Simulation summary

Al3PAs2 (P3m1)
functional: PET-OMat-S+D3(BJ) (machine-learned potential)
remark: without LO-TO splitting
top zone-centre optical mode: 436 cm-1